First-principles data

| compound | space group | system | theory | calculated VBM–CBM gap [eV] | experiment |
|---|---|---|---|---|---|
| SnSiO4 | F-43m | in the TiSiO4 lattice | PBEsol | 3.77 | - |
| Li3Sb | P4/mmm | - | AM05 | 0.00 | Li3Sb (hexagonal, P63/mmc): band gap = 1.0 eV (n-type photocathode) |